DFT results

With DFT-r2SCAN, we obtain for rhombohedral Hf2MoAl3 (R-3m) a unscreened plasma energy of free electrons of 3.85 eV, a least unscreened plasma energy over polarisations of 3.32 eV, a lowest plasmon of 17.83 eV, a plasmonic quality −ε1/ε2 at 633 nm of 0.01, a sunlight absorbed by an opaque piece of 43 % and a daylight through a 10 nm film of 27 %.

With DFT-r2SCAN, we obtain for orthorhombic Fe3Ni3Rh2 (Pmmm) a field gradient Vzz (Rh) of 1.13 ×10²¹ V/m² and a field gradient's asymmetry (Rh) of 0.46.

Calculations on Ba3Zr2Se7 (I4/mmm) with r2SCAN with spin–orbit coupling yield a valence spin splitting of 0.00 meV, a valence spin splitting coefficient α of 0.00 eV Å, a conduction spin splitting of 0.00 meV and a conduction spin splitting coefficient α of 0.00 eV Å.

With DFT-HSE06, we obtain for monoclinic SnNbF7 (P21/m) a calculated least direct gap of 4.48 eV, a calculated band gap with spin-orbit coupling of 4.41 eV and a calculated least direct gap with spin-orbit coupling of 4.46 eV.

Calculations on monoclinic KNa2SnF8 (P2/m) with r2SCAN shifted to the HSE06 gap yield an onset of direct absorption at 1 per μm of 4.47 eV, a calculated onset above band gap of 0.01 eV, an onset of direct absorption at 10 per μm of 4.87 eV, a direct absorption at 589 nm of 0.00 per μm and an efficiency of an ideal solar cell 0.5 μm thick by direct absorption of 0.0 %.

With DFT-r2SCAN, we obtain for cubic Mg6Ni16Si7 (Fm-3m) a formation energy of -0.53 eV/atom.

With DFT-r2SCAN, we obtain for tetragonal Sc2ZrSnB (P4/mmm) a states at the Fermi level per eV per atom of its element (Sc 3d) of 0.50, a states at the Fermi level per eV per atom of its element (Zr 4d) of 0.83, a states at the Fermi level per eV per atom of its element (Sn 5s) of 0.002, a states at the Fermi level per eV per atom of its element (Sn 5p) of 0.022 and a states at the Fermi level per eV per atom of its element (B 2p) of 0.11.

With GW (G0W0@HSE06), we obtain for tetragonal AgIn3Sb2Te2 (P-4m2) a calculated least direct gap of 0.53 eV, a quasiparticle weight at valence top of 0.74 and a quasiparticle weight at conduction bottom of 0.76.

With DFT-r2SCAN, we obtain for monoclinic TlCu2O2(SeO4)2 (C2/m) a bulk modulus of 24 GPa.

Calculations on Ni14AlGe (P4/mmm) with DFT-r2SCAN yield an electrons per atom (filled shells, Ge 4p) of 3.1 and a band centre from the Fermi level (filled shells, Ge 4p) of -5.05 eV.

With r2SCAN+rVV10, we obtain for Tl2AgBr2Cl (Cmc21) a mean electron effective mass of 0.57 m_e.

With DFT-r2SCAN, we obtain for tetragonal Y5Sc4Pt4 (I4/m) a states at the Fermi level of 1.00 per eV per atom.